Calculated properties

Compound; Symmetry; Case; Method; Remark; Result
silicon (Si); -; defect pair of carbon in an interstitial position and a substitutional platinum impurity (Cᵢ–Pt_{Si}), total magnetic moment 1 μB for q = +1 and 0 μB for q = 0, metastable configuration at q = +1; HISS + one-dimensional multiphonon theory with HSE06 coupling; "the same atoms are lower as another defect; the spin is unsure; from an extrapolated curve; such values missed their lab check badly, and real capture can be far faster"; hole capture cross-section σ_p at room temperature via direct multiphonon emission, defect charge q = 0 before capture 2.5e-14 cm²
rhombohedral LaAlO₃; R3̄c; bismuth on the aluminum site, spin-polarized, total moment 0 μB at charge state +2 and 1 μB at charge state +1; DD-r2SCAN + one-dimensional multiphonon theory with HSE06 coupling; "one charge is never the lowest (negative U); other routes probably dominate; such values missed their lab check badly, and real capture can be far faster"; electron trapping cross-section at room temperature, direct multiphonon mechanism, trap charge +2 before capture 6.8e-20 cm²
monoclinic hafnia; P2₁/c, no. 14; defect pair of a tantalum-for-hafnium substitution and a nitrogen-for-oxygen substitution (TaHf–NO), O site, CN = 4 (Hf), d_avg = 2.20 Å, M = 1 μB (q = -1), 2 μB (q = -2); r2SCAN + one-dimensional multiphonon theory with HSE06 coupling; "the pair isn't bound at some charges; one charge would lose its carrier to a band; such values missed their lab check badly, and real capture can be far faster"; electron trapping cross-section at room temperature, direct multiphonon mechanism, trap charge -1 before capture 4.4e-21 cm²
gallium(III) nitride (GaN); -; defect pair of hydrogen in an interstitial position and a tin-for-gallium substitution (Hᵢ–Sn_{Ga}), total magnetic moment 0 μB for q = +2 and 1 μB for q = +1, metastable configuration at q = +2; HSE06 + one-dimensional multiphonon theory; "one charge is never the lowest (negative U); the pair isn't bound at some charges; one vibration describes it poorly; such values missed their lab check badly, and real capture can be far faster"; "hole capture cross-section σ_p at room temperature via direct multiphonon emission, defect charge q = +1 before capture 1.4e-22 cm²; hole capture cross-section σ_p at 150 K via direct multiphonon emission, defect charge q = +1 before capture 1.5e-23 cm²; hole capture cross-section σ_p at 450 K via direct multiphonon emission, defect charge q = +1 before capture 7.4e-22 cm²; direct multiphonon rate coefficient for hole capture at room temperature into the defect with initial charge q = +1 1.4e-15 cm³/s; E_a(σ_p) near 300 K, q = +1 before capture 0.10 eV"
β-Ga2O3; C2/m; S on O's site, on the O site with 3 Ga neighbours at a mean 1.91 Å, net spin 0 μB at charge +2 and 1 μB at charge +1; HSE06 + one-dimensional multiphonon theory; "a lower electronic state was found; one charge is never the lowest (negative U); one vibration describes it poorly; from an extrapolated curve; other routes probably dominate; such values missed their lab check badly, and real capture can be far faster"; "electron trapping cross-section at room temperature, direct multiphonon mechanism, trap charge +2 before capture 7.4e-15 cm²; electron trapping cross-section at 150 K, direct multiphonon mechanism, trap charge +2 before capture 1.4e-14 cm²; electron trapping cross-section at 450 K, direct multiphonon mechanism, trap charge +2 before capture 5e-15 cm²; electron capture coefficient C_n at room temperature by direct multiphonon capture, initial charge state +2 1.7e-07 cm³/s; local Arrhenius activation energy of the electron-capture cross-section σ_n at about 300 K, trap charge +2 before capture -0.02 eV"
HfZrO4; Pc; N on O's site, on the O site with 2 Hf + 1 Zr neighbours at a mean 2.11 Å, net spin 1 μB at charge +2 and 0 μB at charge +1, in a metastable form at charge +2; HISS + one-dimensional multiphonon theory with HSE06 coupling; "the host also self-traps holes; other routes probably dominate; such values missed their lab check badly, and real capture can be far faster"; hole capture cross-section σ_p at room temperature via direct multiphonon emission, defect charge q = +1 before capture 1.7e-19 cm²
cadmium telluride (CdTe); -; palladium-for-cadmium substitution (PdCd), spin magnetic moments of 3 and 2 μB in charge states +1 and 0, respectively; r2SCAN + one-dimensional multiphonon theory with HSE06 coupling; "near or past the s-wave limit, so it only shows fast capture; such values missed their lab check badly, and real capture can be far faster"; hole capture cross-section σ_p at room temperature via direct multiphonon emission, defect charge q = 0 before capture 4e-14 cm²
4H-silicon carbide; -; defect pair of hydrogen in an interstitial position and an arsenic-for-silicon substitution (Hᵢ–As_{Si}), quasi-cubic (k) Si site, total magnetic moment 1 μB for q = +1 and 0 μB for q = 0, metastable configuration for q = 0; r2SCAN + one-dimensional multiphonon theory with HSE06 coupling; "one charge is never the lowest (negative U); such values missed their lab check badly, and real capture can be far faster"; hole capture cross-section σ_p at room temperature via direct multiphonon emission, defect charge q = 0 before capture 3.4e-15 cm²
magnesia (MgO); -; boron-for-magnesium substitution (BMg), spin magnetic moments of 0 and 1 μB in charge states +1 and 0, respectively; DD-r2SCAN + one-dimensional multiphonon theory with HSE06 coupling; "from an extrapolated curve; near or past the s-wave limit, so it only shows fast capture; such values missed their lab check badly, and real capture can be far faster"; electron trapping cross-section at room temperature, direct multiphonon mechanism, trap charge +1 before capture 2e-12 cm²
cubic yttria; -; aluminum-for-yttrium substitution (AlY), Y site, CN = 6 (O), d_avg = 2.28 Å, M = 0 μB (q = 0), 1 μB (q = -1); r2SCAN + one-dimensional multiphonon theory with HSE06 coupling; "the carrier changes its orbital on the way; from an extrapolated curve; such values missed their lab check badly, and real capture can be far faster"; electron trapping cross-section at room temperature, direct multiphonon mechanism, trap charge 0 before capture 5.5e-17 cm²
bixbyite indium(III) oxide; Ia3̄, no. 206; osmium-for-indium substitution (OsIn), 6-fold O-coordinated In site, mean distance 2.18 Å, total magnetic moment 2 μB for q = +3 and 3 μB for q = +2, metastable configuration for q = +3; DD-r2SCAN + one-dimensional multiphonon theory with HSE06 coupling; "from an extrapolated curve; other routes probably dominate; such values missed their lab check badly, and real capture can be far faster"; electron trapping cross-section at room temperature, direct multiphonon mechanism, trap charge +3 before capture 5.2e-24 cm²
aluminum nitride (AlN); -; nitrogen–aluminum divacancy (VN–VAl), spin magnetic moments of 0 and 1 μB in charge states 0 and -1, respectively; r2SCAN + one-dimensional multiphonon theory with HSE06 coupling; "a lower electronic state was found; depends on where the coupling is taken; such values missed their lab check badly, and real capture can be far faster"; electron trapping cross-section at room temperature, direct multiphonon mechanism, trap charge 0 before capture 1.8e-20 cm²
zinc-blende SiGe; F-43m; Ag on Si's site, an ordered alloy, net spin 2 μB at charge -1 and 1 μB at charge -2; DD-r2SCAN + one-dimensional multiphonon theory with HSE06 coupling; "the spin is unsure; the carrier changes its orbital on the way; from an extrapolated curve; such values missed their lab check badly, and real capture can be far faster"; electron trapping cross-section at room temperature, direct multiphonon mechanism, trap charge -1 before capture 1.6e-18 cm²
gallium(III) arsenide (GaAs); -; osmium-for-gallium substitution (OsGa), spin magnetic moments of 0 and 1 μB in charge states +1 and 0, respectively; r2SCAN + one-dimensional multiphonon theory with HSE06 coupling; "from an extrapolated curve; other routes probably dominate; such values missed their lab check badly, and real capture can be far faster"; electron trapping cross-section at room temperature, direct multiphonon mechanism, trap charge +1 before capture 2e-16 cm²
α-Al2O3; R-3c; interstitial N, net spin 2 μB at charge +1 and 1 μB at charge 0; HSE06 + one-dimensional multiphonon theory; "the same atoms are lower as another defect; such values missed their lab check badly, and real capture can be far faster"; "hole capture cross-section σ_p at room temperature via direct multiphonon emission, defect charge q = 0 before capture 1.5e-17 cm²; hole capture cross-section σ_p at 150 K via direct multiphonon emission, defect charge q = 0 before capture 1.6e-17 cm²; hole capture cross-section σ_p at 450 K via direct multiphonon emission, defect charge q = 0 before capture 1.7e-17 cm²; direct multiphonon rate coefficient for hole capture at room temperature into the defect with initial charge q = 0 1.2e-10 cm³/s; E_a(σ_p) near 300 K, q = 0 before capture 0.00 eV"
wurtzite ZnO; P63mc; As on O's site, net spin 1 μB at charge 0 and 0 μB at charge -1; r2SCAN + one-dimensional multiphonon theory with HSE06 coupling; "other routes probably dominate; such values missed their lab check badly, and real capture can be far faster"; electron trapping cross-section at room temperature, direct multiphonon mechanism, trap charge 0 before capture 6.8e-19 cm²
α-quartz silicon dioxide; -; defect pair of a tin-for-silicon substitution and a fluorine-for-oxygen substitution (SnSi–FO), total magnetic moment 0 μB for q = +1 and 1 μB for q = 0, metastable configuration at q = +1; HISS + one-dimensional multiphonon theory with HSE06 coupling; "it has rearranged away from the named sites; one vibration describes it poorly; other routes probably dominate; such values missed their lab check badly, and real capture can be far faster"; electron trapping cross-section at room temperature, direct multiphonon mechanism, trap charge +1 before capture 2.9e-20 cm²
germanium (Ge); -; defect pair of a substitutional indium impurity and a substitutional gallium impurity (InGe–GaGe), spin magnetic moments of 0 and 1 μB in charge states 0 and -1, respectively; HSE06 + one-dimensional multiphonon theory; "the pair isn't bound at some charges; from an extrapolated curve; near or past the s-wave limit, so it only shows fast capture; such values missed their lab check badly, and real capture can be far faster"; "hole capture cross-section σ_p at room temperature via direct multiphonon emission, defect charge q = -1 before capture 2.6e-13 cm²; hole capture cross-section σ_p at 150 K via direct multiphonon emission, defect charge q = -1 before capture 4.9e-13 cm²; hole capture cross-section σ_p at 450 K via direct multiphonon emission, defect charge q = -1 before capture 1.6e-13 cm²; direct multiphonon rate coefficient for hole capture at room temperature into the defect with initial charge q = -1 4.8e-06 cm³/s; E_a(σ_p) near 300 K, q = -1 before capture -0.03 eV"
cubic Sc2O3; Ia-3; N on O's site, net spin 2 μB at charge +3 and 1 μB at charge +2; DD-r2SCAN + one-dimensional multiphonon theory with HSE06 coupling; "one charge is never the lowest (negative U); from an extrapolated curve; the repulsion is overstated; such values missed their lab check badly, and real capture can be far faster"; hole capture cross-section σ_p at room temperature via direct multiphonon emission, defect charge q = +2 before capture 4.4e-20 cm²
hexagonal lanthana; P3̄m1, no. 164; fluorine-for-oxygen substitution (FO), O site, CN = 6 (La), d_avg = 2.73 Å, M = 0 μB (q = +1), 1 μB (q = 0); HISS + one-dimensional multiphonon theory with HSE06 coupling; "from an extrapolated curve; other routes probably dominate; such values missed their lab check badly, and real capture can be far faster"; electron trapping cross-section at room temperature, direct multiphonon mechanism, trap charge +1 before capture 2.2e-15 cm²
zincblende boron nitride; -; boron interstitial (Bᵢ), total magnetic moment 0 μB for q = +1 and 1 μB for q = 0, metastable configuration at q = +1; HISS + one-dimensional multiphonon theory with HSE06 coupling; "the carrier changes its orbital on the way; one vibration describes it poorly; from an extrapolated curve; such values missed their lab check badly, and real capture can be far faster"; hole capture cross-section σ_p at room temperature via direct multiphonon emission, defect charge q = 0 before capture 1.4e-19 cm²
rutile GeO2; P42/mnm; Ag on Ge's site, net spin 0 μB at charge +1 and 1 μB at charge 0, in a metastable form at charge +1; HISS + one-dimensional multiphonon theory with HSE06 coupling; "other routes probably dominate; such values missed their lab check badly, and real capture can be far faster"; hole capture cross-section σ_p at room temperature via direct multiphonon emission, defect charge q = 0 before capture 3e-22 cm²
gallium antimonide (GaSb); -; antimony monovacancy (VSb), spin magnetic moments of 1 and 0 μB in charge states 0 and -1, respectively; r2SCAN + one-dimensional multiphonon theory with HSE06 coupling; "one charge is never the lowest (negative U); the same atoms are lower as another defect; one vibration describes it poorly; from an extrapolated curve; such values missed their lab check badly, and real capture can be far faster"; hole capture cross-section σ_p at room temperature via direct multiphonon emission, defect charge q = -1 before capture 2.9e-14 cm²
beta-silicon nitride; P6₃/m, no. 176; defect pair of antisite silicon on the nitrogen sublattice and an aluminum-for-silicon substitution (SiN–AlSi), 3-fold Si-coordinated N site, mean distance 1.73 Å, total magnetic moment 1 μB for q = +3 and 0 μB for q = +2, metastable configuration for q = +2; DD-r2SCAN + one-dimensional multiphonon theory with HSE06 coupling; "one charge is never the lowest (negative U); the repulsion is overstated; such values missed their lab check badly, and real capture can be far faster"; hole capture cross-section σ_p at room temperature via direct multiphonon emission, defect charge q = +2 before capture 2.8e-22 cm²
tungstenite (tungsten disulphide); P6₃/mmc, no. 194; chlorine-for-sulfur substitution (ClS), spin magnetic moments of 0 and 1 μB in charge states +1 and 0, respectively; r2SCAN + one-dimensional multiphonon theory with HSE06 coupling; such values missed their lab check badly, and real capture can be far faster; hole capture cross-section σ_p at room temperature via direct multiphonon emission, defect charge q = 0 before capture 1.9e-19 cm²
rutile titania; -; vanadium-for-titanium substitution, spin magnetic moments of 0 and 1 μB in charge states +1 and 0, respectively; HISS + one-dimensional multiphonon theory with HSE06 coupling; "depends on the cell's size; the host also self-traps holes; other routes probably dominate; depends on where the coupling is taken; such values missed their lab check badly, and real capture can be far faster"; hole capture cross-section σ_p at room temperature via direct multiphonon emission, defect charge q = 0 before capture 9.2e-17 cm²
InGaZnO4; P2/m; Ga on Zn's site next to interstitial O, with its cations ordered, net spin 1 μB at charge 0 and 0 μB at charge -1; HSE06 + one-dimensional multiphonon theory; "one charge is never the lowest (negative U); other routes probably dominate; such values missed their lab check badly, and real capture can be far faster"; "hole capture cross-section σ_p at room temperature via direct multiphonon emission, defect charge q = -1 before capture 3.2e-16 cm²; hole capture cross-section σ_p at 150 K via direct multiphonon emission, defect charge q = -1 before capture 3.8e-16 cm²; hole capture cross-section σ_p at 450 K via direct multiphonon emission, defect charge q = -1 before capture 3.3e-16 cm²; direct multiphonon rate coefficient for hole capture at room temperature into the defect with initial charge q = -1 2.6e-09 cm³/s; E_a(σ_p) near 300 K, q = -1 before capture 0.00 eV"